First-principles data

| Crystal | Symmetry | System | Functional | Remark | Result |
|---|---|---|---|---|---|
| NiIrSrSb2 (100) surface | P4/nmm | t_film = 13.6 Å | r²SCAN | - | DOS near E_F (about ±0.2 eV) 0.611 states/eV per atom |
| VMoSi | P-62m | (10-10) surface, 23.0 Å film | GGA-PBEsol | - | DOS near E_F (about ±0.2 eV) 0.635 states/eV per atom |
| CoMgAs (110) surface | Pnma | t_film = 8.4 Å | GGA-PBEsol | - | DOS near E_F (about ±0.2 eV) 0.711 states/eV per atom; spin polarisation in the vicinity of the Fermi level -20.59 %; highest spin moment of any atom 0.918 μ_B |
| WIr2Al | P4/mmm | (110) surface, 6.0 Å film | SCAN+rVV10 | - | DOS near E_F (about ±0.2 eV) 0.686 states/eV per atom |
| Ir3Co4 | R-3m | (11-20) surface, 6.6 Å film | LDA | doubtful | DOS near E_F (about ±0.2 eV) 1.518 states/eV per atom; spin polarisation in the vicinity of the Fermi level -17.90 % |
| NiCo2Mo (100) surface | I-4m2 | t_film = 5.3 Å | HSE | - | DOS near E_F (about ±0.2 eV) 0.263 states/eV per atom; spin polarisation in the vicinity of the Fermi level -25.89 %; highest spin moment of any atom 2.170 μ_B |
| Cu5Au4Ni (110) surface | P4/mmm | t_film = 4.1 Å | AM05 | - | DOS near E_F (about ±0.2 eV) 0.544 states/eV per atom |
| Ag2Ca3 (100) surface | P4/mbm | t_film = 4.0 Å | HSE | doubtful | DOS near E_F (about ±0.2 eV) 0.689 states/eV per atom |